HfN [P63/mmc, No. 194] by r2SCAN -> reflectivity difference ΔR between polarisations at λ = 532 nm 18 points
LiIn3Sb2Te2 [P-4m2] by r2SCAN+rVV10 -> incompressibility 35 GPa
Hf2ZnSb3 [P-4m2, No. 115] by phonons alone in r2SCAN, at 300 K -> electron mean free path λ at 300 K (r2SCAN) 4.9 nm
BaAgIn4 [Cmcm, No. 63] by r2SCAN+rVV10 -> volume 26.7 Å³ per atom
YZnSn (10-14) [P63/mmc, No. 194] by r2SCAN+rVV10 -> work function φ 4.21 eV
SrAg2Si2 [I4/mmm] by r2SCAN -> formation energy from the elements -0.31 eV/atom
Tm3Ru2Ge3 [Cmcm, No. 63] by r2SCAN, with independent particles -> thin-film extinction coefficient (k) at λ = 365 nm 2.19, 365 nm refractive index (RI) of the film 2.74
FeNi4 (231) [I4/m, No. 87] by r2SCAN -> surface energy σ 2.40 J/m²
Ba2CuUO6 [I4/m, No. 87] by HSE06 -> computed energy band gap 3.16 eV
Cs2AgTaTe4 [Fddd, No. 70] by r2SCAN+rVV10 -> formation energy from the elements -0.80 eV/atom
Hf4ZrN6 [C2/m, No. 12], gap: HSE06 by an index that was given by hand (remark: with an index that was given by hand) -> mask ΔBF between two pitches 10.3 nm, thickness for OD 3 at 193 nm 75 nm, contrast for dense lines and spaces on the mask 99.8 %, 193 nm refractive index (RI) of the film 4.20, thin-film extinction coefficient (k) at λ = 193 nm 1.28
In2Te5 [C2/c, No. 15] by a calculation of effective masses (r2SCAN on HSE06+D3's structure, without spin-orbit coupling) -> splitting between the top two valence bands at the VBM 0.21 eV